Simulation summary

* Ba2ZrNbO6 [P4/mmm]: MACE-MPA-0 (machine-learned potential) modulus of rigidity (Hill average) 76.98 GPa, VRH-averaged elastic modulus E 197.5 GPa, Poisson's ratio from the Hill-averaged bulk and shear moduli 0.283, polycrystalline longitudinal elastic wave velocity vl 6.403 km s⁻¹, polycrystalline transverse sound velocity 3.525 km s⁻¹, θD from elastic constants 475.7 K